transition-state theory on r2SCAN+rVV10 gives tetrakis(dimethylamido)zirconium adsorbed on a full inhibitor layer of bis(dimethylamino)dimethylsilane (bound by SiMe2(NMe2)2 + H* → SiC4H12N* + C2H7N; 2.1 per nm²), less one molecule per cell, on amorphous SiO2 with 4.1 OH per nm² (1.45 nm² cell, gas at 10 Pa) (remark: not checked against measurements; one patch of a glass that a learned potential made; the reference layer relaxed to a lower form; the slab has a lower form; with estimated vibrations) a log10 θ_mol,eq (fractional, non-reactive) at 250 °C of -8.5.